Computed values

Ti2PdZn (P4mm), (110) facet, 6.8 Å thick layer
functional: DFT-PBE
average nearest-neighbor distance: 2.636 angstrom
slab thickness d between the centres of the outermost atoms: 4.921 angstrom
smallest interatomic separation: 2.595 angstrom

NbW2MoSi8 (Cmmm), (010) surface, 7.9 Å film
functional: DFT-r2SCAN
electronic density of states near the Fermi level (within about 0.2 eV): 0.440 states/eV per atom

zirconium digermanide (P21/m)
functional: DFT-PBE
calculated electronic band gap: 0.00 eV
measured: ZrGe2 (oC12 (ZrSi2), Cmcm): band gap 0 eV (a metal, no gap)

NbWSi4 (C2/m), (100) surface, 12.0 Å film
functional: DFT-PBEsol
γ_surf: 2.38 J/m^2